Formula; Space group; System; Theory; Remark; Result
gallium(III) arsenide; F-43m; Ti_Ga at the As core of the 30° Shockley partial dislocation, Burgers vector 1/6⟨112⟩, line along ⟨110⟩, glide plane (111), core structure: glide set, with its core atoms paired along the line, one defect per 16.0 Å of line; r²SCAN; "not checked against measurements; includes the potential of a charged line, which depends on the cell"; transition level above the bulk valence band (0/-1, at the core) 0.13 eV
aluminium phosphide; F-43m; Zn interstitial at the Al-core 30° Shockley partial dislocation, Burgers vector 1/6⟨112⟩, line along ⟨110⟩, glide plane (111), core structure: glide set, with its core atoms paired along the line, one defect per 15.5 Å of line; HSE06 on r²SCAN geometries; "not checked against measurements; includes the potential of a charged line, which depends on the cell"; "transition level above the bulk valence band (+2/+1, at the core) 1.67 eV; transition level above the bulk valence band (+1/0, at the core) 1.83 eV"
AlN; P63mc; Y on Al's site at the threading screw (c-type) dislocation, Burgers vector [0001], line along [0001], lowest core structure found, one defect per 10.0 Å of line; r²SCAN; not checked against measurements; transition level above the bulk valence band (0/-1, at the core) 2.86 eV
silicon carbide; P63mc; boron interstitial at the 30-degree Si-core basal-plane Shockley partial, 4H polytype, Burgers vector 1/3⟨1-100⟩, line along ⟨11-20⟩, glide plane (0001), core structure: glide set, with its core atoms paired along the line, one defect per 12.3 Å of line; r²SCAN; not checked against measurements; "transition level above the bulk valence band (+1/0, at the core) 1.97 eV; transition level above the bulk valence band (0/-1, at the core) 2.06 eV; transition level above the bulk valence band (+3/+2, in the bulk) 0.56 eV; transition level above the bulk valence band (+2/+1, in the bulk) 1.12 eV; transition level above the bulk valence band (+1/-1, in the bulk) 2.16 eV"
gallium(III) phosphide; F-43m; Ni interstitial at the Ga-core 90° Shockley partial dislocation, Burgers vector 1/6⟨112⟩, line along ⟨110⟩, glide plane (111), core structure: glide set, with the double-period reconstruction, one defect per 15.4 Å of line; r²SCAN; "not checked against measurements; includes the potential of a charged line, which depends on the cell"; "transition level above the bulk valence band (+2/+1, at the core) 0.69 eV; transition level above the bulk valence band (+1/0, at the core) 1.01 eV"
gallium(III) nitride; P63mc; Li substituting for Ga at a c-type threading screw dislocation (TSD), Burgers vector b = [0001], ξ ∥ [0001], most stable core structure found, defect spacing of 10.4 Å along the dislocation line; HSE06 on r²SCAN geometries; not checked against measurements; transition level above the bulk valence band (-1/-2, in the bulk) 1.19 eV
boron arsenide; F-43m; Au_B at the As core of the 30° Shockley partial dislocation, Burgers vector 1/6⟨112⟩, line along ⟨110⟩, glide plane (111), core structure: glide set, with its core atoms paired along the line, one defect per 13.5 Å of line; r²SCAN; not checked against measurements; "transition level above the bulk valence band (0/-2, at the core) 0.67 eV; transition level above the bulk valence band (+1/0, in the bulk) 0.11 eV; transition level above the bulk valence band (0/-1, in the bulk) 0.53 eV; transition level above the bulk valence band (-1/-2, in the bulk) 1.12 eV"
aluminum antimonide; F-43m; O_Sb at the Al core of the 30° Shockley partial dislocation, Burgers vector 1/6⟨112⟩, line along ⟨110⟩, glide plane (111), core structure: glide set, with its core atoms paired along the line, one defect per 17.5 Å of line; r²SCAN; "not checked against measurements; includes the potential of a charged line, which depends on the cell"; transition level above the bulk valence band (+1/-1, at the core) 0.71 eV
indium(III) phosphide; F-43m; Fe_In substitutional defect at a 30° Shockley partial with In core, Burgers vector 1/6⟨112⟩, line along ⟨110⟩, glide plane (111), core structure: glide set, with its core atoms paired along the line, one defect per 16.7 Å of line; r²SCAN; not checked against measurements; transition level above the bulk valence band (0/-1, in the bulk) 0.71 eV